Simulation summary

[r2SCAN+rVV10] monoclinic NaNH₃I (No. 11): quadrupole coupling size (N) = 3.80 MHz, highest NQR line (N) = 2.87 MHz, field gradient Vzz (I) = -6.00 ×10²¹ V/m², field gradient's asymmetry (I) = 0.06, quadrupole coupling size (I) = 99.9 MHz, highest NQR line (I) = 29.9 MHz
[r²SCAN] orthorhombic ordered Ta₀.₅Nb₀.₅Pd₃ (No. 25): reflectance (450 nm) = 56 %, reflectance (550 nm) = 54 %, reflectance (633 nm) = 57 %, reflectance (650 nm) = 57 %